Calculated properties

r2SCAN+rVV10 gives an unsupported (101̄0) slab of corundum-type α-Ga₂O₃ (space group R3̄c) containing 3 cation layers (hkl relative to a 5.0 Å × 5.0 Å × 13.4 Å cell, unpassivated) (remark: not checked against measurements; the film left that phase as it relaxed, and what it became depends on the search) an excess stress per face along the cell's 4.99 Å edge (positive if tensile) of 0.11 N/m, an excess stress per face perpendicular to the cell's 4.99 Å edge (positive if tensile) of 0.66 N/m and a magnitude of the shear excess stress per face along the cell's 4.99 Å edge of 0.02 N/m.